compound & system & functional & remark & result \\
\hline
interstitial-type O defect near the boundary of non-crystalline ZrO2 on non-crystalline Al2O3 & 5.1 Å into the amorphous Al2O3 from interface 2, bonded to 2 O at charge +2, bonded to 3 Al at charge -2 & HSE & one site in one model; the defect moves or rebonds away from this site; not converged with the cell's size; this method missed its lab check & Fermi level above the amorphous ZrO2 VBM at which charge states 0 and -2 have equal formation energy 1.95 eV; conduction band minimum of amorphous ZrO2 minus the (0/-2) charge transition level 3.11 eV; Fermi level above the amorphous Al2O3 VBM at which charge states 0 and -2 have equal formation energy 1.65 eV; conduction band minimum of amorphous Al2O3 minus the (0/-2) charge transition level 3.79 eV \\
an O vacancy with added N near the interface of amorphous ZrO2 on amorphous SiO2 & 0.3 Å into the amorphous ZrO2 from interface 1 & HSE & one site in one model; a metastable level; the passivant doesn't stay bonded at the defect; includes a wider rearrangement of the stack; an unsure charge correction; this method missed its lab check & Fermi level above the amorphous ZrO2 VBM at which charge states +5 and +4 have equal formation energy 1.59 eV \\